First-principles data

CH₃Br* on TiSi₂(131) (C54 phase, Si/Ti termination, cell with a < b < c)
functional: rev-vdW-DF2
minimum bond length from adsorbed-species bromine to surface titanium: 2.65 Å
C–H bond length in the adsorbate: 1.09 Å
C–Br bond length in the adsorbate: 1.99 Å